[HSE12] scheelite-type gadolinium(III) arsenate, in the unit cell of GdTaO4: net moment = 1.2 μB/atom
[HSE06 hybrid DFT] Ga3In4As4Sb3 (space group R3m), +1% biaxial strain in the (0001) plane: calculated band gap = 0.3 eV
[PBEsol+SOC] Co3Ga (space group Pm-3m), biaxial ε_∥ = +2%, (001) plane: density of states within about 0.2 eV of the Fermi level = 1.575 states/eV per atom, largest spin moment on one atom = 1.465 μB, largest orbital moment on one atom, in size = 0.112 μB
[DFT-LDA] Sn2TiGe3Se12 (space group P1) (remark: doubtful: it includes the strain energy of another functional's geometry): energy of formation = -0.3 eV/atom
[DFT (PBEsol)] MnFeRhGe (space group F-43m), -1.6% biaxial strain in the (111) plane: lattice constant a = 5.784 Å, density = 9.832 g/cm³, mean distance to the nearest neighbour = 2.484 Å, shortest distance from Fe to its first shell of neighbours = 2.480 Å, longest distance from Fe to its first shell of neighbours = 2.577 Å, strain normal to the (111) plane = 1.357 %
[rev-vdW-DF2] BaSrHfS4 (space group Cmmm) (remark: doubtful): mean electron mass = 0.25 m_e
[r2SCAN meta-GGA] Ba2LaNbO6 (space group C2/m): calculated smallest direct gap = 3.789 eV
[PET-OMat-S (machine-learned potential)] In4BPSb4 (space group R3m) (remark: without LO-TO splitting): top optical phonon = 506 cm-1
[HISS] C12H10N2Te2 (space group P1), 4.5 GPa: calculated smallest direct gap = 2.388 eV
[HSE06+D3(BJ)] C6H2Cl2O4 (space group P2_1/c), 1.5 GPa: calculated band gap = 1.9 eV
[WC] TlHgF3 (space group Pm-3m): onset of strong absorption (10 per μm) = 3.512 eV, reflectance at 589 nm = 12.79 %, refractive index at 589 nm = 2.114, extinction coefficient at 589 nm = 0.000, refractive index at 193 nm = 2.073, extinction coefficient at 193 nm = 0.741
[rVV10] As2OS2 (space group P4/nmm) (remark: doubtful: the gap is so narrow that the bands may be inverted): mean electron mass = 0.26 m_e